DFT results

We ran HSE on a Zn_Ga center in monoclinic Ga1 In1 O4 Zn1 (P2/m) (Ga and Zn ordered in rows, charge +1, spin 1, about Cs symmetry, nucleus: Zn with 4 O at 1.94 to 1.99 Å, 2.47 Å from the atom with the most spin, mean of 2 alike) (remark: the isotropic part lacks core polarization) and found that its isotropic ⁶⁷Zn hyperfine coupling a is -12.6 MHz and its axial ⁶⁷Zn hyperfine coupling b (A∥ = a + 2b) is 1.45 MHz. We ran PBEsol on HSE06 geometries on a C_O center in O1 Zn1 (charge -1, spin 1/2, about C1 symmetry, nucleus: Zn with 1 C at 1.95 Å and 3 O at 1.99 to 2.03 Å, 1.95 Å from the atom with the most spin) (remark: the isotropic part lacks core polarization) and found that its isotropic ⁶⁷Zn hyperfine coupling a is 33.8 MHz and its axial ⁶⁷Zn hyperfine coupling b (A∥ = a + 2b) is 6.44 MHz.